| Formula | Symmetry | Theory | Formation energy [eV per atom] |
|---|---|---|---|
| Sr2CdSb2 | Cmc21 | SevenNet-0 (machine-learned potential) | -0.85 |